Computed values

compound  space group  theory  result
C15H14BrNO4  P1  r2SCAN with spin–orbit coupling  valence-band spin-splitting energy 8 meV; spin-splitting parameter α of the valence band 0.05 eV Å; conduction band spin-splitting energy 0.00 meV
TlAl(SO4)2  P-3m1  r2SCAN with spin–orbit coupling  valence-band spin-splitting energy 0.00 meV; spin-splitting parameter α of the valence band 0.00 eV Å; conduction band spin-splitting energy 0.00 meV; CB spin-splitting coefficient α 0.00 eV Å
Ba5PtSe4 (barium platinum selenide)  I4/mmm  r2SCAN with spin–orbit coupling  valence-band spin-splitting energy 0.00 meV; spin-splitting parameter α of the valence band 0.00 eV Å; conduction band spin-splitting energy 0.00 meV; CB spin-splitting coefficient α 0.00 eV Å
ReNClF5  P21/m  r2SCAN with spin–orbit coupling  valence-band spin-splitting energy 0.00 meV; spin-splitting parameter α of the valence band 0.00 eV Å; conduction band spin-splitting energy 0.00 meV; CB spin-splitting coefficient α 0.00 eV Å